Computed values

crystal & space group & case & theory & remark & substitution energy E_sub [eV] \\
\hline
cubic InPt₇ & Fm3̄m & Hg on the In site, 1/4 substitution & PBEsol & doubtful & 1.31 \\
monoclinic Sc₄PAsSb₂ & P2/m & Se on the As site, 1/4 substitution & PET-MAD-S 1.6 (machine-learned potential) & - & -0.79 \\
wolframite InTaO4 & P2/c & Ir substituting for Ta, 1 in 4 & PBEsol & - & 8.63 \\
triclinic CaAsSe₃ & P1 & I on the Se site (site 4 of 6), 1/18 substitution & PET-MAD-S 1.6 (machine-learned potential) & doubtful: the cell, or its vacuum, may be too small for this result & -0.03 \\
tetragonal TaHfN & P4/nmm & Bi on the Ta site, 1/8 substitution & PBEsol & - & 3.02 \\
wurtzite-stannite Cu2ZnGeS4 & Pmn21 & Se substituting for S (site 2 of 3), 1 in 16 & PBEsol & - & 0.42 \\
PdIn & Pm-3m & Ga substituting for Pd, 1 in 16 & PET-OMat-S (machine-learned potential) & - & 1.45 \\
CuBS2 & I-42d & Ni substituting for B, 1 in 10 & TM & doubtful: it includes the strain energy of another functional's geometry & 0.79 \\
trigonal TlPd₂Se₃ & P3̄m1 & Cd on the Tl site, 1/6 substitution & PBEsol & - & 0.01 \\
hexagonal Nb₃Te₄ & P6₃/m & vanadium on the Nb site, 1/12 substitution & PBEsol & - & 0.52 \\
rhombohedral InSc₃C & R3̄m & B on the C site, 1/7 substitution & SevenNet-l3i5 (machine-learned potential) & - & 1.41 \\
PdNiGe & P4/nmm & Mg substituting for Pd, 1 in 8 & r2SCAN+rVV10 & - & 1.22 \\